Crystal; System; Method; Remark; Quadrupole coupling C_Q of ¹¹⁵In [MHz]; Field-gradient asymmetry η
low-density a-InGaZnO4 model with ρ = 5.53 g·cm⁻³; In atom (bonded to 6 O at 2.15 to 2.25 Å), pristine, quenched model 2; r2SCAN; "such values missed their lab check, which had only other elements; a learned potential made the glass; the sign means little, as η is near 1"; -124; 0.93